intermetallic Cu3Sn [P63/mmc], Pt replacing Sn, 1-in-6 replacement by r²SCAN+rVV10 => DOS within ~0.4 eV of EF 0.293 states/eV per atom
ScAsTe [P4/nmm], P substituting for As, 1 in 8 by r²SCAN+SOC => DOS within ~0.4 eV of EF 0.308 states/eV per atom
strontium tin fluoride SrSnF6 [R-3], neutral Sr vacancy, 32 atoms per supercell by r2SCAN meta-GGA => total spin moment per cell 2 μ_B, largest local magnetic moment (spin contribution) 0.266 μ_B
Pd3Bi2MnO8 [P-1], Pb substituting for Bi, 1 in 4 by HSE06 hybrid DFT => DOS within ~0.4 eV of EF 0.038 states/eV per atom, spin polarization near EF 29.56 %, total spin moment per cell 5 μ_B, largest local magnetic moment (spin contribution) 2.796 μ_B
intermetallic CaNbPd6 [P4/mmm] by optB88-vdW (remark: doubtful) => DOS within ~0.4 eV of EF 0.476 states/eV per atom
bismuth sulfide Bi2S3 [P-1], neutral Bi vacancy (site 3 of 3), 30 atoms per supercell by DD-r²SCANH (remark: doubtful) => total spin moment per cell 0.000 μ_B, largest local magnetic moment (spin contribution) 0.000 μ_B
intermetallic Ba8Ir4Al3Ga [R3m] by PET-OMAD-S (machine-learned potential) => cell volume per atom 36.8 Å^3/atom
ZrS2I2 [C2/m], neutral Zr antisite on the S site (site 1 of 2), 30 atoms per supercell by r2SCAN meta-GGA => computed largest gap near EF 0.773 eV, computed HOMO-LUMO energy gap ΔEHL 0.350 eV
barium copper oxide Ba2CuO4 [I4/mmm], (001) slab, 6.4 Å slab by PBEsol+DMFT => computed bandgap energy 0.00 eV
Pb2STe [P1], P substituting for S (site 2 of 3), 1 in 6 by DFT-LDA => computed largest gap near EF 0.242 eV, computed HOMO-LUMO energy gap ΔEHL 0.000 eV
ZrCrNi4 [F-43m], neutral Ni-on-Cr antisite, 24-atom cell by r2SCAN meta-GGA (remark: not the ground state) => DOS within ~0.4 eV of EF 0.861 states/eV per atom, spin polarization near EF -13.13 %, total spin moment per cell 17.03 μ_B, largest local magnetic moment (spin contribution) 3.645 μ_B
BaAuZnIn [R3m], neutral In vacancy, 32-atom cell, from the pure elements by SevenNet-l3i5 (machine-learned potential) => formation energy 0.69 eV
NiBi [Cmcm], (100) surface, 3.7 Å film by HSE03+SOC => computed bandgap energy 0.00 eV; vs observed: bulk NiBi (B8_1, P63/mmc): band gap 0 eV (a metal, no gap)
vanadium boride VB [Pnma], (001) slab, 8.5 Å slab by r2SCAN meta-GGA => average nearest-neighbor distance ⟨dNN⟩ 1.971 Å, slab thickness between the outermost nuclei 7.341 Å, minimum interatomic distance 1.708 Å
Al4GaP2As3 [I-4m2], neutral As vacancy (site 2 of 2), 50 atoms per supercell by DFT-LDA (remark: doubtful: the moment doesn't fit the electron count, so bands are partly filled on this k-mesh) => total spin moment per cell 0.851 μ_B, largest local magnetic moment (spin contribution) 0.037 μ_B
intermetallic HfZrZn4 [F-43m], neutral Zn antisite on the Zr site, 24 atoms per supercell by HSE06 hybrid DFT => DOS within ~0.4 eV of EF 0.584 states/eV per atom
Sc8C3N [R-3m], neutral N vacancy, 48 atoms per supercell by r2SCAN meta-GGA => DOS within ~0.4 eV of EF 0.623 states/eV per atom
titanium manganese sulfide TiMn2S6 [P-3m1], P replacing S (site 2 of 3), 1-in-24 replacement by PET-OMat-S (machine-learned potential) (remark: doubtful: it includes the strain energy of another functional's geometry) => ΔE_sub 1.24 eV
(110) intermetallic Ta4Mn surface [I4/m], 15.3 Å slab by HSE06 hybrid DFT => computed bandgap energy 0.00 eV
RhAu8 [I4/mmm] by GGA-PBEsol => cell volume per atom 16.6 Å^3/atom
Sc3IrGa5 [P-62m], (10-10) surface, 22.8 Å film by HISS => computed bandgap energy 0.00 eV
(100) Fe2YBSi surface [I4mm], 7.4 Å slab by GGA-PBEsol => surface energy γ 2.41 J/m^2
reidite (ZrSiO4) [I41/a] by GGA-PBEsol => G_VRH 110.0 GPa, Hill Young's modulus EH 286.8 GPa, second-order elastic constant C11 436.9 GPa, second-order elastic constant C12 193.3 GPa, second-order elastic constant C13 153.8 GPa, second-order elastic constant C33 342.2 GPa; vs observed: ZrSiO4 (zircon, I41/amd): shear modulus 109 GPa (single crystal, 298 K, isotropic average, nonmetamict), Young's modulus 172 GPa (approximate)
intermetallic Hf5MoRu4 [P4/mmm] by vdW-DF-C09 => DOS within ~0.2 eV of EF 0.467 states/eV per atom
iron arsenide FeAs4 [C2/m], (001) slab, 18.6 Å slab by rev-vdW-DF2 => DOS within ~0.2 eV of EF 0.340 states/eV per atom
Ir3Se2Te4 [C2/m] by r²SCAN-L => DOS within ~0.2 eV of EF 0.193 states/eV per atom
(101) intermetallic Ti2Ag surface [I4/mmm], 14.1 Å slab by SG4 => WF 3.33 eV
zirconium tungsten oxide ZrWO4 [I41/amd], (110) slab, 7.0 Å slab by HSE06 hybrid DFT => computed bandgap energy 0.00 eV
Zn6MgS6Se [R3m], neutral Se antisite on the S site (site 4 of 6), 42 atoms per supercell by GGA-PBEsol => computed largest gap near EF 1.574 eV, computed HOMO-LUMO energy gap ΔEHL 1.574 eV
(110) intermetallic Y8Ag2Ga surface [C2/m], 9.8 Å slab by MACE-MPA-0 (machine-learned potential) => surface energy γ 1.02 J/m^2
ZrMoO4 [Cmmm] by GGA-PBEsol => DOS within ~0.2 eV of EF 0.341 states/eV per atom, spin polarization near EF 96.46 %, G_VRH 86.71 GPa, Hill Young's modulus EH 230.7 GPa, largest local magnetic moment (spin contribution) 1.228 μ_B, polycrystalline Poisson's ratio ν (Hill average) 0.330
calcium zinc gallium germanide Ca2Zn3GaGe4 [P-4m2], neutral Zn vacancy (5-fold site), 30-atom cell, μi = μi(pure element) by MACE-MPA-0 (machine-learned potential) => formation energy 0.11 eV